First-principles data

Calculations on a C atom (in C4F6; bonded to 2 F and C, and to N of the surface; one of 2 alike) of reacted hexafluorobutadiene (turned into C4H4F6N2 (with H4N2 from the slab, on Si)) on Si(100)(2×1) with 0.5 ML NH2 and 0.5 ML H paired on each dimer, with NH2 confined to one side of the row (areal coverage of 0.85 per square nanometer) with PBEsol ΔSCF on r²SCAN+rVV10 geometries (remark: not checked against measurements; other products may be lower) yield a C 1s core-level shift (CLS) from the line of C with bonds to 2 F and to C in gas-phase C4F6 of -1.60 eV. Calculations on a Mg_Zn-V_In pair in monoclinic ZnGaInO4 (space group P2/m) (with an ordered cation distribution, In sublattice site surrounded by 6 O at 2.19 Å on average, net spin moment 1 μB when the charge is -2 and 0 μB when it is -3) with DD-r²SCAN + one-dimensional multiphonon theory with HSE06 coupling (remark: the same atoms are lower as another defect; the pair isn't bound at some charges; from an extrapolated curve; other routes probably dominate; such values missed their lab check badly, and real capture can be far faster) yield a direct MPE hole capture cross section at 300 K (initial charge -3) of 1.1e-16 cm². With LAK on r²SCAN geometries, we obtain for an O atom (bonded to 3 Ga; to 4 Ga without the defect; 3.60 Å from the defect) at interstitial H (charge -1; as a hydroxyl; nearest metals Ga at 2.5 Å, Zn at 2.5 Å, Ga at 2.5 Å, Ga at 2.5 Å and Ga at 2.7 Å) in amorphous In-Ga-Zn oxide (In:Ga:Zn = 1:4:1) (remark: such values missed their lab check; a learned potential made the glass; metals trap two of the electrons, and in HSE06 such forms are almost never as stable as charge +1; includes a lasting rearrangement of the glass; the sign means little, as η is near 1) a ¹⁷O quadrupolar coupling constant C_Q of -4.21 MHz. Calculations on gaseous Nb(SH)5 (name: pentakis(sulfanyl)niobium) with binary-encounter-Bethe (BEB) theory on G0W0 levels//ωB97X-D3(BJ) (remark: not checked against measurements) yield a Maxwellian EII rate coefficient at kT_e = 2 eV of 1.1e-15 m³/s, a Maxwellian EII rate coefficient at kT_e = 3 eV of 8.5e-15 m³/s, a Maxwellian EII rate coefficient at kT_e = 5 eV of 5e-14 m³/s and a Maxwellian EII rate coefficient at kT_e = 10 eV of 2.3e-13 m³/s. With r2SCAN, we obtain for a Zn atom (bonded to 4 O at 1.89 to 2.03 Å) in a-Ga-Zn-O (cation ratio Ga:Zn = 1:5) (quenched, defect-free, sample ID 3) (remark: such values missed their lab check; a learned potential made the glass; the sign means little, as η is near 1) a nuclear quadrupole coupling constant C_Q of ⁶⁷Zn of 15.3 MHz and an EFG tensor asymmetry of 0.91. With r²SCAN+rVV10, we obtain for the ligand transfer F* + Ga(CH3)3 → CH3* + GaF(CH3)2, which hands CH3 to a top Si atom (originally bonded to 3 O and 1 F) on amorphous SiO2 with 4.1 F per nm² (1.45 nm² cell) (remark: one patch of a glass that a learned potential made; the surface is metastable, as it has a lower form) a Bader charge on the reacting Si atom in the transition state of 3.31 e, a Bader charge on the reacting F atom in the transition state of -0.86 e, a Bader charge on the reacting Ga atom in the transition state of 1.45 e and a Bader charge on the reacting C atom in the transition state of -0.69 e. With HSE06, we obtain for a Sb_Ge-V_Ge pair in tetragonal GeO2 (lowest-energy configuration for each charge state) (remark: not checked against measurements) a relaxation volume in charge state -3 with the Fermi level at the valence band maximum of 14.0 Å^3, a relaxation volume for q = -3, EF at the CBM of -11.4 Å^3, a biaxial strain coefficient of the formation energy ((001) plane, tensile strain positive) in charge state -3, Fermi energy at the valence-band maximum of -359 meV/% and a strain derivative of the defect formation energy under uniaxial tension along [100], charge state -3, Fermi level at the VBM of -99 meV/%. Calculations on an In atom (neighbours O at 2.10, 2.16, 2.17, 2.19 and 2.63 Å; H at 1.77 Å; nearest metal Zn at 3.24 Å; 1.77 Å from the defect) at interstitial H (charge -1; as H on metal; nearest metals In at 1.8 Å, Zn at 1.9 Å, In at 2.8 Å, Zn at 2.9 Å and In at 2.9 Å) in a-In-Zn-O (cation ratio In:Zn = 5:1) with LAK ΔSCF on r²SCAN geometries (remark: not checked against measurements; a learned potential made the glass; usually not the lowest form at this charge; without the cell's charged background, about 0.2 eV higher per unit of positive charge) yield an In 3d BE shift vs. mean In BE of the defect-free film of -0.37 eV. With r2SCAN, we obtain for Os_Mg in B1 MgO (net magnetization 1 μB (q = +1), 0 μB (q = 0)) (remark: the carrier changes its orbital on the way; from an extrapolated curve; such barriers missed their lab check, and real ones can be far lower) a classical barrier for hole capture at charge state 0 (configuration-coordinate diagram) of 0.58 eV. With harmonic transition-state theory on optB88-vdW//rev-vdW-DF2, we obtain for the reaction Al(hfac)(CH3)2* → Al(CH3)2* + hfac* on Cu(111) (hfac: hexafluoroacetylacetonate) (remark: the same calculation in rev-vdW-DF2 missed its lab check on barriers; only an estimate, as no saddle converged) a log10 kf(200 °C) in s⁻¹ of -4.9, a log10 kf(300 °C) in s⁻¹ of -1.9, a log10 kf(400 °C) in s⁻¹ of 0.2, a log10 of the backward rate constant in site⁻¹ s⁻¹ at 300 °C and unit coverages of 8.1 and a log10 of the reactive sticking probability at 300 °C of -12.6. Calculations on Li on Ge's site in Ge4SeS3 (space group P-1) (an ordered alloy, on the 2i site with 3 S neighbours at a mean 2.44 Å) with r²SCAN+rVV10 yield a shortest Li–S bond length, q = -1 of 2.41 Å and a distance of the Li atom from the lattice site, charge -1 of 0.28 Å. Calculations on polar orthorhombic (Pca21) Hf0.75Zr0.25O2 with Ca on 6.25% of the cation sites and compensating vacancies on 3.12% of the O sites (fully relaxed, one Hf23Zr7Ca2O62 SQS, uniform switching through the tetragonal P4_2/nmc structure) with HSE06 on r²SCAN+rVV10 geometries (remark: not checked against measurements; the tetragonal structure is distorted) yield a barrier height for polarization switching of 48.2 meV per formula unit. With DD-PBE0 on HSE06 geometries, we obtain for a C_O-Si_Zr pair in monoclinic ZrO2 (space group P21/c) (charge +3, spin 1/2, on the O site with 3 Zr at a mean 2.09 Å, about C1 symmetry, nucleus: O with 1 C at 1.37 Å and 2 Zr at 2.14 to 2.21 Å, 1.37 Å from the atom with the most spin) an a_iso(¹⁷O) of -11.3 MHz, an anisotropic ¹⁷O hyperfine coupling constant b (A∥ = a + 2b) of -13.0 MHz, a nuclear quadrupole coupling constant of ¹⁷O of -7.42 MHz and a spin density integrated over the atom's Voronoi cell of 0.078 electrons. With r2SCAN, we obtain for N_O in hexagonal La2O3 (space group P-3m1) (net magnetization 1 μB (q = 0), 0 μB (q = -1)) (remark: such barriers missed their lab check, and real ones can be far lower) a classical electron-capture energy barrier from the crossing of the configuration-coordinate curves, initial charge 0 of 0.99 eV and a Marcus barrier height for electron trapping at the defect with charge 0 of 1.02 eV. With r2SCAN, we obtain for vacancy-assisted titanium migration in hexagonal NbSi2 (space group P6222) (at a Nb lattice site with a paired Nb vacancy, rich limits bounded by the pure elements or by spontaneously forming vacancies, no competing compounds included) (remark: this method missed its lab check; an upper bound; diffusion in real samples may be far faster) a Nb-rich activation energy for diffusion via equilibrium vacancies of 8.66 eV and a Si-rich activation energy for diffusion via equilibrium vacancies of 7.06 eV. With RPBE//rev-vdW-DF2, we obtain for RuF5(a) → RuF4(a) + F(a) on the Ru(0001) surface with a preadsorbed oxygen density of 9.8 atoms/nm² (1.02 nm² surface supercell) a transition-state energy relative to the adsorbed reactant of 1.67 eV and an ETS relative to the gas-phase reactant of 0.85 eV. Calculations on ferroelectric orthorhombic (Pca2_1) Hf0.5Zr0.5O2(111) sandwiched between short-circuited Rh(111) electrodes (6 cation planes thick, ordered alloy, fcc Rh strained to fit the film, abrupt single-domain model, polarization counted from cubic fluorite, with 1/2 O added and 1/2 H added for each outermost cation at its top interface, polarized away from the top interface) with PBEsol on r²SCAN+rVV10 geometries (remark: not checked against measurements) yield a ΔΦBn (top interface, vs. stoichiometric interface) of 0.22 eV. With r2SCAN, we obtain for Rh (fcc) sigma-9 (114)[1-10] symmetric tilt boundary containing Mg (solute at the most compressed Rh site of the GB, 1 atom per 1.23 nm²) (remark: this method missed its lab check) an E_seg relative to a substitutional site in bulk Rh (negative if bound) of 0.08 eV. Calculations on Zr migration by the interstitial mechanism in Ta5N6 (space group P63/mcm) with r2SCAN (remark: not checked against measurements; the ideal crystal is unstable in this method) yield a ΔE (true interstitial − most stable form, on a host atom's site) of 0.24 eV. Calculations on a N_C-Ti_Si pair in 4H-SiC (4H polytype, charge +1, on the C site with 4 Si at 1.88 to 1.90 Å and the Si site with 4 C at 1.88 to 1.89 Å, atom: N with 3 Si at 1.86 to 1.87 Å and 1 Ti at 2.03 Å, part of the defect) with r²SCAN ΔSCF (remark: such values missed their lab check) yield a N 1s binding energy minus that of nitrogen substituting for carbon in charge state +1 of -0.50 eV, an initial-state contribution to the N 1s core-level shift relative to substitutional N on the C site in charge state +1 of -0.53 eV and a final-state relaxation contribution to the N 1s BE shift (reference: N on the C sublattice at charge +1) of 0.03 eV. With HSE06, we obtain for Sc on C's site in C (space group Fd-3m) (charge 0, spin 1/2, about Cs symmetry, nucleus: C with 3 C at 1.46 to 1.51 Å and 1 Sc at 1.86 Å, with the most spin, mean of 2 alike) a smallest-magnitude principal component of the carbon-13 HFC tensor of 6.25 MHz, a ¹³C hyperfine tensor eigenvalue with the second-largest absolute value of 6.50 MHz, a largest-magnitude principal value of the ¹³C hyperfine tensor of 127 MHz and a core polarisation term of the ¹³C isotropic HFCC of -48.2 MHz. With PBEsol, we obtain for atomic site-swapping disorder in cubic AlZr3 (space group Pm-3m) (long-range order parameter S = 0.00, with 1 fully ordered and 0 fully disordered) (remark: a cell changed shape, which a film might not allow) an rms displacement u_rms of atoms from their lattice sites of 0.21 Å and an ε_max, largest principal strain against the volume-matched perfect crystal, in any cell, ±2 pp of 5.5 %. Calculations on the reaction SiCl3OH* → SiCl2OH* + Cl* on Si-terminated Mo3Si(110) precovered with 11.8 O per nm² (1.35 nm² cell) with rev-vdW-DF2 (remark: this method missed its lab check on clean surfaces' barriers; the surface itself rearranges; it may split as it lands; the layer has a lower arrangement that the search missed) yield a transition-state energy relative to the adsorbed reactant of 1.26 eV. With ωB97M-V/SMD//B3LYP-D4, we obtain for the Si–Si bond of the Si cluster Si(SiH3)3–SiH3 oxidized by aqueous H2O2 in the presence of F⁻ (3 extra explicit H2O, preassociated etchant at 1 mol/L, multistep oxidation) (remark: this method missed its lab check) an activation free energy at 25 °C (largest rise from the reactants or any earlier minimum) of 86.8 kJ mol⁻¹ and a log10 k (Eyring, per bond, k in s⁻¹, 25 °C, 1 M preassociated etchant) of -2.4. With RPBE on rescaled r²SCAN geometries, we obtain for a free-standing (110) slab, 1.87 nm thick, of cubic TaN (space group Fm-3m) (12-layer slab) an electronic density of states at the Fermi energy, N(EF) of 0.345 states/(eV atom). Calculations on a Mg_Hf-H_i pair in o-HfO2 (space group Pca21) (spin-1/2 center with charge 0 and roughly C1 symmetry) with r²SCAN on HSE06 geometries (remark: this charge is never the stable one; the electron may be partly the host's own) yield a net unpaired spin on all hydrogen atoms combined of 0.00 electrons, a net unpaired spin on all hafnium atoms combined of -0.03 electrons, a net unpaired spin on all magnesium atoms combined of -0.01 electrons and a net unpaired spin on all oxygen atoms combined of 1.03 electrons. Calculations on cubic InAs (space group F-43m) (uniaxial deformation normal to the (100) planes, Poisson effect suppressed) with r2SCAN yield a volume change at 1.2% tensile strain of 1.2 %, a volume change at 3% tensile strain of 3.0 %, a volume change at 6% tensile strain of 6.0 %, a volume change at 9% tensile strain of 9.0 %, a volume change at 12% tensile strain of 12.0 % and a volume change at 15% tensile strain of 15.0 %. With HSE06 on r²SCAN geometries, we obtain for an In atom (neighbours O at 2.03, 2.07, 2.08 and 2.11 Å; nearest metal Ga at 3.32 Å; 2.54 Å from the defect) at interstitial H (charge +1; as a hydroxyl; nearest metals In at 2.5 Å, In at 2.5 Å, In at 2.7 Å, Zn at 3.0 Å and In at 3.3 Å) in amorphous oxide with a metal composition of In:Ga:Zn = 2:1:2 (remark: such values missed their lab check, which had only other elements; a learned potential made the glass) a ¹¹⁵In nuclear quadrupole coupling constant (C_Q) of 234 MHz and an EFG tensor asymmetry of 0.37. Calculations on the nearest metal to an H on metal at interstitial H (charge -1) in amorphous In-Ga-Zn oxide (In:Ga:Zn = 2:1:3) with LAK ΔSCF on r²SCAN geometries (remark: not checked against measurements; a learned potential made the glass; some sites include a lasting rearrangement of the glass; most sites probably have a lower form) yield a 1-standard-deviation spread of the Ga 2p XPS chemical shift over the 5 sites at which that atom is gallium of 0.26 eV and a 1-standard-deviation spread of the In 3d XPS chemical shift over the 6 sites at which that atom is indium of 0.13 eV. Calculations on Ti_In in zincblende InP (space group F-43m) (net magnetization 0 μB (q = +1), 1 μB (q = 0)) with DD-r²SCAN yield a charge-state transition level (1+/0) referenced to the VBM of 0.73 eV and a charge-state transition level (1+/0) under the CBM of 0.75 eV. As measured, InP (F-43m) has a defect level below the conduction band of 0.63 eV (for Ti, donor, substitutional, DLTS) and a defect level below the conduction band of 0.63 eV (for Ti, donor, Ti4+/Ti3+, DLTS). Calculations on a N_Se-V_Se pair in cubic ZnSe (charge +1, atom: N with 4 Zn at 1.91 to 1.99 Å, part of the defect) with r2SCAN yield a QTAIM atomic charge of N in the ground state of -1.44 e. With harmonic transition-state theory on RPBE//rev-vdW-DF2, we obtain for the reaction Ru(Me-amd)2(CO)2* → Ru(Me-amd)(CO)2* + Me-amd* on Al-terminated RuAl(100) precovered with 1.9 CH3CH(CH2)CH3 per nm² (1.61 nm² cell, Me-amd: N,N'-dimethylacetamidinate) (remark: the barrier may be far too high, as the path may not begin at the reactant's lowest pose; DFT didn't follow the whole path; may be too fast, as any rise to the separated fragments isn't counted; the reactant is unbound in this method, so this means little) a log10 kf(200 °C) in s⁻¹ of 3.1, a log10 kf(300 °C) in s⁻¹ of 4.7 and a log10 kf(400 °C) in s⁻¹ of 5.8.